{"compound": "gas-phase electron-impact dissociative ionization AgCl(CO) + e⁻ → CO⁺ + AgCl + 2e⁻", "method": "r2SCAN-D4//ωB97X-D3(BJ)", "remark": "not checked against measurements", "thermochemical threshold energy at 0 K [eV]": 15.23}
{"compound": "Ge(OH)₃ + H⁺ + 2e⁻ channel in the electron ionization of gas-phase GeH(OH)₃", "method": "r2SCAN-D4//ωB97X-D3(BJ)", "remark": "not checked against measurements", "thermochemical threshold energy at 0 K [eV]": 16.93}
{"compound": "dipolar dissociation (DD) channel e⁻ + AsO₂Cl → O⁻ + [AsOCl]⁺ + e⁻ (gas phase)", "method": "r2SCAN-D4//ωB97X-D3(BJ)", "remark": "not checked against measurements", "thermochemical threshold energy at 0 K [eV]": 12.07}
{"compound": "gas-phase dissociative electron attachment e⁻ + MoOCl(OiPr) → MoOCl⁻ + OiPr", "method": "ωB97M-V//ωB97X-D3(BJ)", "remark": "not checked against measurements; a ground state's spin is unsure", "thermochemical threshold energy at 0 K [eV]": 2.66}
{"compound": "the gas-phase dissociative electron attachment e⁻ + MoCl2(OH) → MoCl2⁻ + OH", "method": "r2SCAN-D4//ωB97X-D3(BJ)", "remark": "not checked against measurements", "thermochemical threshold energy at 0 K [eV]": 1.93}
{"compound": "the gas-phase dissociative ionization e⁻ + TaF4(OSiMe3) → TaF3(OSiMe3) + F⁺ + 2 e⁻", "method": "B2GP-PLYP-D3(BJ)//ωB97X-D3(BJ)", "remark": "not checked against measurements", "thermochemical threshold energy at 0 K [eV]": 23.54}
{"compound": "loss of neutral SH on electron ionization of gas-phase Sc(SH) to leave Sc⁺ and 2 free electrons", "method": "r2SCAN-D4//ωB97X-D3(BJ)", "remark": "not checked against measurements; a ground state's spin is unsure; an electronic state is unsure", "thermochemical threshold energy at 0 K [eV]": 9.73}
{"compound": "the gas-phase ion-pair formation e⁻ + Mo(C2Me2)(CO)4 → Mo(C2Me2)(CO)3⁻ + CO⁺ + e⁻", "system": "C2Me2: 2-butyne", "method": "B2GP-PLYP-D3(BJ)//ωB97X-D3(BJ)", "remark": "not checked against measurements", "thermochemical threshold energy at 0 K [eV]": 14.01}